DFT results

We ran BEEF-vdW on ThMgI₆ (P3̄1m) and found that its bulk modulus is 7 GPa.

When PbZnP₂ (I4̄2d) is calculated with PBEsol, the bulk modulus is 64 GPa.

We ran Stillinger-Weber (force field) on ZnHgSeTe (P3m1) and found that its bulk modulus is 53 GPa.

We ran PBEsol on Zn₅Ta (P6̄2m) and found that its bulk modulus is 122 GPa.

When ZnRbP (P4/nmm) is calculated with PBEsol, the bulk modulus is 23 GPa.

We ran PET-OMat-S (machine-learned potential) on Zn₃CdO₄ (R3̄m) and found that its bulk modulus is 151 GPa.

When Hf4ZnAlO2 (P-6m2) is calculated with PBEsol (remark: doubtful: it relaxed to a cell whose proportions differ from the given one's by over 8%), the bulk modulus is 151 GPa.

We ran PET-OMAD-S (machine-learned potential) on AlZr₂B₆ (R3̄m) and found that its bulk modulus is 210 GPa.

When Hf₄CN₃ (Cmmm) is calculated with PBEsol, the bulk modulus is 281 GPa.

When Ba4Zr3O10 (I4/mmm) is calculated with MACE-MPA-0 (machine-learned potential), the bulk modulus is 126 GPa.

We ran SevenNet-0 (machine-learned potential) on Lu₂C₃N₆ (C2/m) and found that its bulk modulus is 114 GPa.

When ZrSiC₂ (P6₃mc) is calculated with PET-OMat-S (machine-learned potential), the bulk modulus is 162 GPa.

We ran PBEsol on Rb₃CsTe₂ (P4̄m2) and found that its bulk modulus is 12 GPa.

When SnIn₂Cu₃Au₃Pd₃ (P1̄) is calculated with PET-MAD-S 1.6 (machine-learned potential), the bulk modulus is 120 GPa.

When CaCu2Sn (R-3m) is calculated with HSE06, the bulk modulus is 50 GPa.

We ran PBEsol on GaAgFr₂F₆ (Fm3̄m) and found that its bulk modulus is 49 GPa.